Simulation summary

WMoPt2 (P4/mmm, #123) was studied in HSE06, where its lowest zone-centre optic mode frequency (negative when imaginary) equals 92.56 cm-1.
Cu3SnTe4 (I-42m, #121) was studied in PBEsol, where its lowest zone-centre optic mode frequency (negative when imaginary) equals 54.94 cm-1.
Within r²SCAN+rVV10, Co4S3OCl4 (P3m1, #156) is found to have a lowest zone-centre optic mode frequency (negative when imaginary) of 167.8 cm-1.
Within PBEsol, GeSi2 (Imma) (at 2 GPa) is found to have a lowest zone-centre optic mode frequency (negative when imaginary) of 94.39 cm-1, an average lattice thermal conductivity at 300 K of 44.25 W m⁻¹ K⁻¹ and an isotopically pure lattice thermal conductivity κ_pure at 300 K, averaged over x, y and z of 49.07 W m⁻¹ K⁻¹.
Within PBEsol, FrK3Cl4 (Cmmm, #65) is found to have a lowest zone-centre optic mode frequency (negative when imaginary) of 40.66 cm-1, an average high-frequency dielectric constant of 2.465 and a directionally averaged long-wavelength refractive index of 1.570.
Within HSE06, YMgAl4 (F-43m) is found to have a lowest zone-centre optic mode frequency (negative when imaginary) of 147.8 cm-1.
MgHg2Te3 (Cmc21, #36) was studied in PBEsol, where its lowest zone-centre optic mode frequency (negative when imaginary) equals 20.13 cm-1, its average lattice thermal conductivity at 300 K equals 0.773 W m⁻¹ K⁻¹ and its isotopically pure lattice thermal conductivity κ_pure at 300 K, averaged over x, y and z equals 0.775 W m⁻¹ K⁻¹.
Within PET-OMat-S (machine-learned potential), ScTe (P63/mmc, #194) (under 4.5 GPa) is found to have a lowest zone-centre optic mode frequency (negative when imaginary) of 81.02 cm-1.
Within r2SCAN, Cr3Si-type Mo3Sn (+1.6% (110) biaxial strain, out-of-plane dimension fixed) is found to have a lowest zone-centre optic mode frequency (negative when imaginary) of 95.22 cm-1.
Within r2SCAN, In2Al3As2Sb3 (R3m, #160) (ε_biax = -3% in the (0001) plane) is found to have a lowest zone-centre optic mode frequency (negative when imaginary) of 34.56 cm-1.
B2Al4AsSb5 (P3m1, #156) ([0001], [1-100] shear strain component = +6.75%) was studied in r2SCAN, where its lowest zone-centre optic mode frequency (negative when imaginary) equals 33.26 cm-1.
Bi2Br4ICl (Cm, #8) was studied in rVV10, where its lowest zone-centre optic mode frequency (negative when imaginary) equals 33.94 cm-1.
Within r2SCAN, FrLuTe2 (P63/mmc, #194) is found to have a lowest zone-centre optic mode frequency (negative when imaginary) of 24.75 cm-1, an average high-frequency dielectric constant of 6.046, a directionally averaged long-wavelength refractive index of 2.459 and a linear birefringence (e-ray index minus o-ray index) of -0.181.
Mg5HgO6 (P-6m2, #187) was studied in SevenNet-0 (machine-learned potential), where its lowest zone-centre optic mode frequency (negative when imaginary) equals -136.7 cm-1.
Within rVV10, Cd2Cl3Br (Pmm2, #25) is found to have a lowest zone-centre optic mode frequency (negative when imaginary) of 39.65 cm-1.
Within PBEsol, AlB2P2As (Imm2, #44) (under 2.5 GPa) is found to have a lowest zone-centre optic mode frequency (negative when imaginary) of 102.3 cm-1.